Calculated properties

Formula; Symmetry; Case; Functional; Result; experiment
Ti2TaVC4; I4/mmm; -; r2SCAN; "crystallographic density Dx 7.72 g/cm^3; cohesive energy 7.37 eV/atom; DOS at the Fermi level 0.35 per eV per atom"; -
GdRu2CP; Cmcm; -; r2SCAN; "crystallographic density Dx 9.08 g/cm^3; formation energy ΔEcp relative to the most competing phases -38 meV atom⁻¹; cohesive energy 6.28 eV/atom; DOS at the Fermi level 0.32 per eV per atom"; -
BaMg2Ge2; I4/mmm; -; r2SCAN; "crystallographic density Dx 4.45 g/cm^3; formation energy ΔEcp relative to the most competing phases -13 meV atom⁻¹; cohesive energy 3.20 eV/atom; DOS at the Fermi level 0.17 per eV per atom"; -
Cs2NaVBr6; Fm-3m; -; r2SCAN+rVV10; "crystallographic density Dx 4.30 g/cm^3; cohesive energy 3.35 eV/atom"; -
triberyllium dinitride; Pn-3m; -; r2SCAN; "crystallographic density Dx 2.75 g/cm^3; cohesive energy 5.11 eV/atom"; Be3N2 (α, cubic, Ia-3): density = 2.7 g/cm³ (theoretical density)
Ti2Cu5In; P4/mmm; -; r2SCAN; "crystallographic density Dx 7.75 g/cm^3; cohesive energy 3.86 eV/atom; DOS at the Fermi level 0.69 per eV per atom"; -
NiTi4BN4; P4/nmm; -; r2SCAN; "crystallographic density Dx 5.61 g/cm^3; formation energy ΔEcp relative to the most competing phases 147 meV atom⁻¹; cohesive energy 6.37 eV/atom; DOS at the Fermi level 0.40 per eV per atom"; -
CsGdS2; P63/mmc; -; PBE; "crystallographic density Dx 4.89 g/cm^3; formation energy ΔEcp relative to the most competing phases -155 meV atom⁻¹; cohesive energy 4.48 eV/atom"; -
Zr2NbN2; P4/nmm; -; r2SCAN; "crystallographic density Dx 7.48 g/cm^3; cohesive energy 7.03 eV/atom; DOS at the Fermi level 0.42 per eV per atom"; -
barium zirconium oxide; Imma; -; r2SCAN+rVV10; "crystallographic density Dx 6.23 g/cm^3; formation energy ΔEcp relative to the most competing phases -54 meV atom⁻¹; cohesive energy 7.02 eV/atom"; BaZrO3 (cubic, Pm-3m): density = 6.26 g/cm³ (theoretical density)
vacancy-ordered double perovskite cesium hexaiodostannate(IV); -; -; r2SCAN+rVV10; "crystallographic density Dx 4.83 g/cm^3; formation energy ΔEcp relative to the most competing phases -33 meV atom⁻¹; cohesive energy 2.58 eV/atom"; -
Gd(OH)3; Cmcm; -; r2SCAN+rVV10; "crystallographic density Dx 5.11 g/cm^3; cohesive energy 4.85 eV/atom"; Gd(OH)3 (P63/m): density = 5.56 g/cm³
InNbS2; P-6m2; -; r2SCAN; "crystallographic density Dx 5.60 g/cm^3; formation energy ΔEcp relative to the most competing phases 38 meV atom⁻¹; cohesive energy 4.69 eV/atom; DOS at the Fermi level 0.40 per eV per atom"; -
Mn2TiMoO6; P1; -; r2SCAN+U; crystallographic density Dx 5.14 g/cm^3; -
H2SiO2; R-3m; -; r2SCAN; "crystallographic density Dx 1.57 g/cm^3; formation energy ΔEcp relative to the most competing phases 8 meV atom⁻¹; cohesive energy 4.81 eV/atom"; -
BiI3-type arsenous iodide; -; -; r2SCAN+D4; crystallographic density Dx 4.70 g/cm^3; density = 4.73 g/cm³ (hexagonal, 298 K)
HfPdGe; P21/m; -; r2SCAN; "crystallographic density Dx 11.80 g/cm^3; formation energy ΔEcp relative to the most competing phases -124 meV atom⁻¹; cohesive energy 5.64 eV/atom; DOS at the Fermi level 0.21 per eV per atom"; -
La2TeI2; P-3m1; -; PBE; "crystallographic density Dx 5.15 g/cm^3; formation energy ΔEcp relative to the most competing phases -29 meV atom⁻¹; cohesive energy 4.23 eV/atom; DOS at the Fermi level 0.57 per eV per atom"; -
ZrAlGe; Cmcm; -; r2SCAN; "crystallographic density Dx 5.78 g/cm^3; formation energy ΔEcp relative to the most competing phases 78 meV atom⁻¹; cohesive energy 4.95 eV/atom; DOS at the Fermi level 0.44 per eV per atom"; -
Lu2Co3Al; R-3m; -; r2SCAN; "crystallographic density Dx 9.75 g/cm^3; formation energy ΔEcp relative to the most competing phases 15 meV atom⁻¹; cohesive energy 4.71 eV/atom; DOS at the Fermi level 0.67 per eV per atom"; -
YBi2O4Br; P4/mmm; -; PBE; "crystallographic density Dx 7.53 g/cm^3; formation energy ΔEcp relative to the most competing phases -51 meV atom⁻¹; cohesive energy 4.87 eV/atom"; -
LiSr2Ni3; P63/mmc; without spin polarization; r2SCAN; "crystallographic density Dx 3.81 g/cm^3; cohesive energy 3.18 eV/atom; DOS at the Fermi level 0.915 per eV per atom"; -
YRhTe; Pnma; -; r2SCAN; "crystallographic density Dx 8.26 g/cm^3; formation energy ΔEcp relative to the most competing phases 133 meV atom⁻¹; cohesive energy 5.06 eV/atom; DOS at the Fermi level 0.12 per eV per atom"; -
Lu3O3ICl2; C2/m; -; r2SCAN+rVV10; "crystallographic density Dx 7.07 g/cm^3; formation energy ΔEcp relative to the most competing phases 42 meV atom⁻¹; cohesive energy 6.18 eV/atom"; -
Cr2TaO6; P42/mnm; -; r2SCAN; "crystallographic density Dx 6.81 g/cm^3; formation energy ΔEcp relative to the most competing phases 10 meV atom⁻¹; cohesive energy 6.16 eV/atom; DOS at the Fermi level 0.22 per eV per atom"; -
Hg5O4Cl2; P-1; -; r2SCAN+D4; "crystallographic density Dx 8.81 g/cm^3; formation energy ΔEcp relative to the most competing phases 43 meV atom⁻¹"; Hg5O4Cl2 (pinchite, Ibam): density = 9.26 g/cm³ (X-ray density)
YAu2; I4/mmm; -; PBE; "crystallographic density Dx 12.57 g/cm^3; formation energy ΔEcp relative to the most competing phases -75 meV atom⁻¹; cohesive energy 4.30 eV/atom; DOS at the Fermi level 0.38 per eV per atom"; -
Sr2CoFeO6; P4/mmm; -; r2SCAN; "crystallographic density Dx 5.83 g/cm^3; cohesive energy 5.12 eV/atom; DOS at the Fermi level 0.388 per eV per atom"; -
Ti2Co3Ni3; P63/mmc; -; r2SCAN; "crystallographic density Dx 8.11 g/cm^3; formation energy ΔEcp relative to the most competing phases 33 meV atom⁻¹; cohesive energy 4.99 eV/atom; DOS at the Fermi level 0.54 per eV per atom"; -
Rb2IrCl6; Fm-3m; -; r2SCAN+rVV10; "crystallographic density Dx 4.11 g/cm^3; formation energy ΔEcp relative to the most competing phases -96 meV atom⁻¹; cohesive energy 3.42 eV/atom; DOS at the Fermi level 0.67 per eV per atom"; -
YMgFeCo; Pmma; -; r2SCAN; "crystallographic density Dx 5.06 g/cm^3; formation energy ΔEcp relative to the most competing phases 71 meV atom⁻¹; cohesive energy 3.90 eV/atom; DOS at the Fermi level 0.78 per eV per atom"; -
Pb2AlSbO6; Fm-3m; -; r2SCAN; "crystallographic density Dx 9.11 g/cm^3; cohesive energy 4.72 eV/atom"; -